First-principles data

With DFT (PBEsol), we obtain for BaVO2S (Pmm2) (+0.75% uniaxial strain along [010]) an a of 3.731 angstrom, a lattice parameter b of 4.526 angstrom, a c lattice constant of 5.020 angstrom, a ρ_calc of 4.942 g/cm3, a mean nearest-neighbor separation of 2.128 angstrom and a shortest center-to-vertex distance in the S coordination polyhedron of 2.352 angstrom.